Task: estimate the r2SCAN meta-GGA result for Pb2Bi2O7 [Cm].
Answer: m_e* along b 0.38 m_e, m_e* along a 0.44 m_e and electron effective mass perpendicular to the ab plane 0.96 m_e

Q: What does r2SCAN+rVV10 give for Sn2La6NF [Fm-3m, no. 225]?
A: The shear modulus G is 35.1 GPa, the Young's modulus (Y) is 90.0 GPa, the Poisson's ratio is 0.28, the ρ_calc is 7.01 g/cm³, the modulus of hydrostatic compression is 68.8 GPa and the universal anisotropy is 0.33.